Relaxed structures from a DFT study of Li on Al's site next to Sc on Al's site in AlN (P63mc)

They can include metastable forms, forms that only their symmetry keeps from distorting, and reference structures, such as a clean host or a free molecule. Many lattices were held, and may come from another functional. Learned potentials proposed many of the starting structures, and made any amorphous part.

A supercell with the defect (78 Al, 1 Li, 80 N and 1 Sc atoms, charge -2), relaxed in r2SCAN:
160
Lattice="-12.4285 0 0 6.2142 -5.3817 9.9579 -1.5536 13.4542 0" pbc="T T T"
Al -12.422 7.166 0.001
Al -9.317 7.164 0.003
Al -6.226 12.56 0.004
N -1.721 -0.788 1.848
N -1.546 9.657 1.844
N -7.73 -0.895 1.905
N -4.689 -0.891 1.903
N -9.291 1.835 1.908
N -6.216 1.8 1.899
N -3.134 1.833 1.898
N -0.008 1.805 1.911
N -10.867 4.476 1.905
N -7.756 4.499 1.899
N -4.675 4.486 1.894
N -1.56 4.483 1.9
N -3.129 7.132 1.897
N 0.021 7.129 1.901
N -9.315 7.164 1.904
N -6.214 7.179 1.893
N -10.869 9.849 1.911
N -7.765 9.861 1.902
N -4.656 9.869 1.898
N -10.73 -0.812 2.033
Sc -1.532 11.668 2.321
Al -10.844 0.927 2.483
Al -7.771 0.892 2.482
Al -4.667 0.902 2.484
Al -1.582 0.939 2.484
Al -9.304 3.6 2.492
Al -6.219 3.585 2.49
Al -3.12 3.605 2.489
Al -0.001 3.589 2.487
Al -10.861 6.261 2.496
Al -7.76 6.283 2.495
Al -4.677 6.268 2.494
Al -1.555 6.273 2.486
Al -3.116 8.924 2.481
Al 0.021 8.921 2.484
Al -9.319 8.962 2.49
Al -6.211 8.97 2.489
Al -10.839 11.669 2.484
Al -7.769 11.658 2.492
Al -4.696 11.676 2.485
N -9.288 -1.811 4.409
N -6.205 -1.798 4.393
N -3.113 -1.794 4.387
N -7.764 0.896 4.391
N -4.66 0.898 4.389
N -1.56 0.908 4.392
N 1.557 0.936 4.41
N -9.311 3.602 4.397
N -6.216 3.588 4.39
N -3.111 3.595 4.388
N -0.004 3.6 4.392
N -7.761 6.281 4.391
N -4.67 6.277 4.389
N -1.556 6.279 4.385
N 1.561 6.277 4.396
N -9.314 8.958 4.39
N -6.211 8.964 4.385
N -3.111 8.959 4.379
N 0.004 8.959 4.389
N -0.013 -1.802 4.465
Al 1.563 -0.892 4.921
Al -7.759 -0.902 4.985
Al -4.659 -0.9 4.984
Al -1.556 -0.896 4.982
Al -9.315 1.802 4.98
Al -6.215 1.792 4.979
Al -3.111 1.799 4.982
Al 0 1.801 4.978
Al -7.762 4.496 4.999
Al -4.665 4.487 4.986
Al -1.558 4.489 4.983
Al 1.556 4.484 4.982
Al -9.31 7.171 4.998
Al -6.216 7.177 5.012
Al -3.113 7.173 4.983
Al 0 7.172 4.981
Al -7.763 9.862 4.982
Al -4.658 9.864 4.978
Al -1.556 9.86 4.982
Al 1.559 9.861 4.978
N -6.218 -3.586 6.865
N -3.098 -3.587 6.864
N 0 -3.602 6.884
N 3.104 -3.593 6.878
N -7.76 -0.896 6.884
N -4.659 -0.901 6.882
N -1.563 -0.89 6.883
N 1.562 -0.892 6.858
N -6.211 1.787 6.876
N -3.11 1.796 6.879
N -0.005 1.799 6.881
N 3.114 1.794 6.878
N -7.763 4.487 6.893
N -4.662 4.477 6.865
N -1.559 4.485 6.881
N 1.551 4.482 6.877
N -9.318 7.173 6.891
N -6.221 7.173 6.899
N -3.107 7.177 6.865
N -0.004 7.171 6.874
Al 0.004 -1.794 7.437
Al -6.211 -1.805 7.481
Al -3.105 -1.804 7.479
Al 3.105 -1.792 7.454
Al -7.765 0.896 7.471
Al -4.659 0.891 7.473
Al -1.557 0.898 7.47
Al 1.554 0.893 7.452
Al -6.206 3.586 7.47
Al -3.116 3.592 7.482
Al -0.004 3.591 7.473
Al 3.108 3.587 7.471
Al -4.662 6.277 7.519
Al -1.565 6.283 7.479
Al 1.551 6.279 7.471
Al -6.212 8.972 7.518
Al -3.114 8.962 7.476
Al -0.001 8.964 7.471
Al 3.113 8.974 7.468
Al -7.76 6.283 7.573
N -4.659 -4.338 9.336
N -4.542 6.203 9.336
N -1.55 -4.483 9.372
N 1.552 -4.48 9.371
N 4.65 -4.46 9.355
N -6.23 -1.772 9.377
N -3.086 -1.772 9.372
N 0.002 -1.795 9.352
N 3.1 -1.785 9.36
N -4.655 0.885 9.369
N -1.546 0.898 9.368
N 1.543 0.887 9.356
N 4.657 0.898 9.371
N 3.077 3.547 9.356
N -6.2 3.56 9.355
N -3.096 3.557 9.376
N -0.003 3.589 9.37
N 4.537 6.204 9.431
N -1.539 6.281 9.369
N 1.512 6.278 9.355
Al 1.545 -0.901 9.948
Al 4.653 4.441 9.927
Al 1.556 4.491 9.949
Li -6.167 7.203 9.948
Al 3.071 7.19 9.928
Al -6.193 -3.596 9.954
Al -3.125 -3.593 9.956
Al -0.008 -3.589 9.952
Al 3.105 -3.579 9.954
Al -4.657 -0.912 9.957
Al -1.544 -0.894 9.953
Al 4.655 -0.896 9.956
Al 0.001 1.798 9.951
Al 3.094 1.777 9.955
Al -4.658 4.503 9.954
Al -1.563 4.49 9.955
Al -3.129 7.159 9.955
